We ran DFT (r2SCAN) on Hf1 Mo3 N4 (C2/m) and found that its shortest Hf–X distance (X in the first shell) is 2.220 angstrom and its maximum first-shell Hf–neighbour separation r$_{max}$ is 2.242 angstrom.
We ran DFT (r2SCAN) on Hf1 O8 Ti3 (Cm) and found that its shortest Hf–X distance (X in the first shell) is 1.993 angstrom and its maximum first-shell Hf–neighbour separation r$_{max}$ is 2.131 angstrom.